Simulation summary

monoclinic Rb$_3$YAc$_2$S$_6$ [C2/m]; r²SCAN+rVV10; volume per atom: 31 Å³ per atom
Na2Ca2US6 [C2/m, no. 12]; r²SCAN+rVV10; volume per atom: 24 Å³ per atom
tetragonal BaPt$_4$Sn$_2$ [I4/mcm]; DFT (r2SCAN); volume per atom: 21 Å³ per atom
monoclinic Pd$_2$PtAu$_6$ [C2/m]; DFT (r2SCAN); volume per atom: 17 Å³ per atom
MoPt2GeSi2 [Pmc21]; DFT (r2SCAN); volume per atom: 15 Å³ per atom
rhombohedral Tl$_3$Ce$_3$GeS$_8$ [R$\bar{3}$m]; r²SCAN+rVV10; volume per atom: 28 Å³ per atom
monoclinic SrYCuS$_3$ [P2$_1$/m]; DFT (r2SCAN); volume per atom: 23 Å³ per atom
monoclinic LaY$_4$Se$_5$ [C2/m]; DFT (r2SCAN); volume per atom: 25 Å³ per atom
Fr3VBr6 [R-3c]; r²SCAN+U+rVV10; volume per atom: 42 Å³ per atom
CuTcF7 [C2/c]; r²SCAN+U; volume per atom: 15 Å³ per atom
Cs2TlAsCl6 [P21/c]; r²SCAN+rVV10; volume per atom: 32 Å³ per atom
orthorhombic Sc$_2$TaCo$_2$ [Immm]; DFT (r2SCAN); volume per atom: 17 Å³ per atom
NbTeI3 [P2/c]; r²SCAN+rVV10; volume per atom: 36 Å³ per atom
CdBiSb [P3m1]; r²SCAN+rVV10; volume per atom: 29 Å³ per atom
cubic La$_3$Ir$_4$Sn$_4$ [I$\bar{4}$3m]; DFT (r2SCAN); volume per atom: 24 Å³ per atom
LaIr4Zn8 [I4/mmm]; DFT (r2SCAN); volume per atom: 16 Å³ per atom